- Ti3Al7 in C2/m, No. 12: r2SCAN formation energy -0.4 eV/atom
- BiAsO4 in P21/m: PBEsol formation energy -1.4 eV/atom; vs experiment: BiAsO4 (phase not stated): formation enthalpy -795.21 kJ/mol (298.15 K)